Simulation summary

PBE0-D3(BJ)//ωB97X-D3(BJ) predicts that the Rh(NH2)2 + NH2 dissociation channel of the isolated Rh(NH2)3 molecule (remark: not checked against measurements) has a 0 K bond dissociation energy of 2.86 eV. ωB97M-V//ωB97X-D3(BJ) gives the reaction TiCl4(OH2)(g) → TiCl3(OH2)(g) + Cl(g) (remark: not checked against measurements) a 0 K bond dissociation energy of 3.00 eV. B2GP-PLYP-D3(BJ)//ωB97X-D3(BJ) gives the gas-phase dissociation HNsBu2 → CH3CHNHCH(CH3)CH2CH3 + C2H5 (parent molecule: di-sec-butylamine) (remark: not checked against measurements) a 0 K bond dissociation energy of 3.23 eV. B2GP-PLYP-D3(BJ)//ωB97X-D3(BJ) predicts that the gas-phase dissociation HfCl3(OMe) → HfCl3 + OCH3 (remark: not checked against measurements) has a 0 K bond dissociation energy of 5.48 eV. r2SCAN-D4//ωB97X-D3(BJ) predicts that the gas-phase dissociation AlBr3(SMe2) → AlBr2(SMe2) + Br (remark: not checked against measurements) has a 0 K bond dissociation energy of 4.40 eV. CCSD(T)//ωB97X-D3(BJ) gives the reaction HNCO(g) → NCO(g) + H(g) (parent molecule: isocyanic acid) (remark: not checked against measurements) a 0 K bond dissociation energy of 4.72 eV. CCSD(T)//ωB97X-D3(BJ) predicts that the gas-phase dissociation Se(NH2)(NEtMe) → Se(NEtMe) + NH2 (remark: not checked against measurements) has a 0 K bond dissociation energy of 2.23 eV. ωB97M-V//ωB97X-D3(BJ) gives the gas-phase dissociation Ru(EtCp)Et(CO)2 → Ru(EtCp)Et(CO) + CO (remark: not checked against measurements) a 0 K bond dissociation energy of 1.37 eV. PBE0-D3(BJ)//ωB97X-D3(BJ) gives the gas-phase dissociation Ta(tBu)Cl4 → TaCl4 + tBu (remark: not checked against measurements) a 0 K bond dissociation energy of 1.80 eV. CCSD(T)//ωB97X-D3(BJ) gives Y–OH bond cleavage in gas-phase Y(OH) (remark: not checked against measurements; an atom's spin-orbit lowering may be too small) a 0 K bond dissociation energy of 5.74 eV. ωB97M-V//ωB97X-D3(BJ) predicts that the gas-phase dissociation Si(iPr)Cl3 → SiCl3 + iPr (remark: not checked against measurements) has a 0 K bond dissociation energy of 3.79 eV. B2GP-PLYP-D3(BJ)//ωB97X-D3(BJ) gives the reaction ZrClBr3(g) → ZrClBr2(g) + Br(g) (remark: not checked against measurements) a 0 K bond dissociation energy of 4.32 eV. PBE0-D3(BJ)//ωB97X-D3(BJ) gives the reaction Si(O)H(OH)(g) → SiH(OH)(g) + O(g) (remark: not checked against measurements) a 0 K bond dissociation energy of 6.17 eV. B2GP-PLYP-D3(BJ)//ωB97X-D3(BJ) gives the gas-phase dissociation VO(OiPr)3 → V(OiPr)3 + O (remark: not checked against measurements) a 0 K bond dissociation energy of 7.05 eV. PBE0-D3(BJ)//ωB97X-D3(BJ) predicts that the gas-phase dissociation GaH2Et → GaH2 + C2H5 (remark: not checked against measurements) has a 0 K bond dissociation energy of 2.89 eV. r2SCAN-D4//ωB97X-D3(BJ) gives the gas-phase dissociation BHMe2 → BHMe + CH3 (remark: not checked against measurements) a 0 K bond dissociation energy of 4.14 eV. ωB97M-V//ωB97X-D3(BJ) predicts that the Hf(NCO)3 + NCO dissociation channel of the isolated Hf(NCO)4 molecule (remark: not checked against measurements) has a 0 K bond dissociation energy of 5.53 eV. CCSD(T)//ωB97X-D3(BJ) gives the reaction GeFBr2(g) → GeBr2(g) + F(g) (remark: not checked against measurements) a 0 K bond dissociation energy of 3.27 eV. r2SCAN-D4//ωB97X-D3(BJ) predicts that the reaction CHCl2I(g) → CHClI(g) + Cl(g) (remark: not checked against measurements) has a 0 K bond dissociation energy of 2.96 eV. B2GP-PLYP-D3(BJ)//ωB97X-D3(BJ) gives the gas-phase dissociation BH2(tBu) → BH2 + tBu (remark: not checked against measurements) a 0 K bond dissociation energy of 3.97 eV. PBE0-D3(BJ)//ωB97X-D3(BJ) gives the gas-phase dissociation SnMe2(iPr) → SnMe2 + iPr (remark: not checked against measurements) a 0 K bond dissociation energy of 1.32 eV. r2SCAN-D4//ωB97X-D3(BJ) predicts that the gas-phase dissociation ScCl3(NHMe2) → ScCl3 + HNMe2 (remark: not checked against measurements) has a 0 K bond dissociation energy of 1.78 eV. PBE0-D3(BJ)//ωB97X-D3(BJ) predicts that the gas-phase dissociation MgEt2 → MgEt + C2H5 (remark: not checked against measurements) has a 0 K bond dissociation energy of 2.15 eV. ωB97M-V//ωB97X-D3(BJ) gives the reaction GeBr3I(g) → GeBr3(g) + I(g) (remark: not checked against measurements) a 0 K bond dissociation energy of 2.31 eV.